When trigonal BaGaHSn (space group P3m1) is calculated with r2SCAN, the E above hull is 0.0 meV atom⁻¹, the E_coh per atom is 3.24 eV atom⁻¹, the mass per unit volume is 5.59 g cm⁻³ and the E_form (SOC) is -0.624 eV atom⁻¹.

When monoclinic H2KN (space group P21/m) is calculated with r2SCAN+rVV10, the H a-axis RMS displacement at 298 K is 0.262 Å, the rms displacement of H along the b axis at 298 K is 0.184 Å and the u_rms,∥c(H, 298 K) is 0.222 Å.

When monoclinic C3H8CaNO7P (space group P21) is calculated with r2SCAN and r2SCAN+rVV10, the static k value is 5.5.

When conduction-band electrons in orthorhombic B4Ti3 (space group Immm) is calculated with HSE06 with spin–orbit coupling, the Seebeck coefficient at 600 K and a carrier concentration of 1e+18 cm⁻³ is -2 μV K⁻¹, the Seebeck coefficient at 600 K and a carrier concentration of 1e+19 cm⁻³ is -2 μV K⁻¹, the Seebeck coefficient at 600 K and a carrier concentration of 1e+20 cm⁻³ is -2 μV K⁻¹ and the Seebeck coefficient at 600 K and a carrier concentration of 1e+21 cm⁻³ is -3 μV K⁻¹.

When Cd3ZnTe4 (space group I-42m) is calculated with r2SCAN and r2SCAN+rVV10, the max. EO coefficient rij is 5.87 pm/V, the largest EO figure of merit n³r is 123 pm/V and the largest electro-optic n³r normalised to the permittivity along the field is 11.7 pm/V.

We ran HSE06 with spin–orbit coupling on tetragonal GeSe5Sn4 (space group I4) and found that its thermoelectric power of the undoped crystal at 300 K is -77 μV K⁻¹, its thermoelectric power of the undoped crystal at 600 K is -30 μV K⁻¹ and its thermoelectric power of the undoped crystal at 900 K is -3 μV K⁻¹.

We ran r2SCAN on orthorhombic H2KO4P (space group Fdd2) (remark: signs depend on the cell's orientation) and found that its second-order non-linear optical coefficient d32 is 0.49 pm/V, its second-order non-linear optical coefficient d31 is -0.29 pm/V and its second-order non-linear optical coefficient d33 is 0.02 pm/V.

We ran r2SCAN with spin–orbit coupling on hole carriers in wollastonite (CaO3Si) (space group P-1) (remark: The holes are so heavy that they may hop rather than move in bands, which the calculation assumes) and found that its Seebeck coefficient at 600 K and a carrier concentration of 1e+18 cm⁻³ is 798 μV K⁻¹, its Seebeck coefficient at 600 K and a carrier concentration of 1e+19 cm⁻³ is 600 μV K⁻¹, its Seebeck coefficient at 600 K and a carrier concentration of 1e+20 cm⁻³ is 402 μV K⁻¹ and its Seebeck coefficient at 600 K and a carrier concentration of 1e+21 cm⁻³ is 206 μV K⁻¹.